[DFT-PBE] HfO₂ (hafnium dioxide) (space group P4/nmm): formation energy = -3.22 eV atom⁻¹; vs experiment: HfO2 (phase not stated): formation enthalpy = -271.5 kcal/mol (298 K)
[DFT-PBE] CsSnCl₃ (cesium trichlorostannate) (space group P3̄m1): theoretical density = 2.65 g/cm3, E_hull (compound itself excluded from the hull) = 58 meV per atom, cohesion energy = 3.08 eV atom⁻¹; vs experiment: CsSnCl3 (monoclinic, P21/c): density = 3.46 g/cm³ (single crystal, X-ray density)
[DFT-PBE] TbTaON2 (space group Pnma): mean atomic volume = 12.5 Å3/atom
[r2SCAN+rVV10] NaCu₄O(PO₄)₂Cl (space group P2₁/c): mean atomic volume = 12.2 Å3/atom